RPBE run on a regular Al-O bond near the interface of Al2O3 on cation-terminated In0.5Ga0.5As(001), 1.3 Å into the amorphous Al2O3 from interface 1, the upper cation-terminated (001) face of In0.5Ga0.5As against Al2O3, total charge 0, reaction: among the atoms of Al-O + HCl, a step that breaks In-Cl, O-Al, Al-O and O-H and forms As-In, O-H, Al-O and Al-Cl (remark: one path at one site in one model; an end point may not be fully relaxed; the path dips below its end; not checked against measurements) finished: total-energy change from initial to final state = 1.62 eV
RPBE run on unsaturated bond on a Ge atom bonded to three other Ge atoms, close to the interface of SiO₂ on Ge(001), 1.1 Å into the Ge from interface 2, total charge 0, reaction: Ge• + H2O → Ge-OH + H (remark: one path at one site in one model; the released atom ends up bonded, not free; not checked against measurements) finished: total-energy change from initial to final state = 1.41 eV
DFT-r2SCAN run on trivalent Ge center back-bonded to two Ge atoms and one O atom near the Ge(001)/GeO₂ interface, 0.9 Å into the Ge from interface 1, total charge 0, reaction: Ge-H + NH3 → Ge-NH2 + H2 (remark: one path at one site in one model; the bonds that change differ from those named; an end point may not be fully relaxed; may include a change elsewhere in the stack; the path dips below its start; not checked against measurements) finished: total-energy change from initial to final state = -0.54 eV
RPBE run on regular silicon-silicon bond near the interface of SiO₂ with (001) silicon (structural model 3), 1.6 Å into the Si from interface 1, total charge 0, reaction: Si-Si + HCl → Si-Cl + H-Si (remark: one path at one site in one model; not checked against measurements) finished: total-energy change from initial to final state = 0.60 eV
DFT-HSE06 run on trivalent Si center back-bonded to two Si atoms and one O atom near the Si(001)/Al₂O₃ interface, 0.6 Å into the Si from interface 2, the lower (001) face of Si against Al2O3, total charge 0, reaction: Si• + HF → Si-F + H (remark: one path at one site in one model; the released atom ends up bonded, not free; an end point may not be fully relaxed; the path dips below its start; not checked against measurements) finished: total-energy change from initial to final state = -0.70 eV
DFT-HSE06 run on regular Si–O bond near the interface between amorphous SiO₂ and amorphous Al₂O₃ on top of it, 0.4 Å into the amorphous Al2O3 from interface 1, total charge 0, reaction: Si-O + H2 → Si-H + H-O (remark: one path at one site in one model; not checked against measurements) finished: total-energy change from initial to final state = 0.72 eV
DFT-HSE06 run on •Si≡SiO2 dangling-bond center close to the interface between SiO₂ and (110)-oriented Si₀.₇₅Ge₀.₂₅ biaxially strained to Si, 1.4 Å into the amorphous SiO2 from interface 1, total charge 0, reaction: Si• + H2S → Si-SH + H (remark: one path at one site in one model; the bonds that change differ from those named; the released atom ends up bonded, not free; an end point may not be fully relaxed; the path dips below its start; not checked against measurements) finished: total-energy change from initial to final state = -1.30 eV
HSE06+D3(BJ) run on non-bridging O bonded to one Hf near the a-HfO₂/1L MoS₂ interface, 1.4 Å into the amorphous HfO2 from interface 1, total charge 0, reaction: O-H + H′2 → O-H′ + HH′ (remark: one path at one site in one model; not checked against measurements) finished: total-energy change from initial to final state = 0.00 eV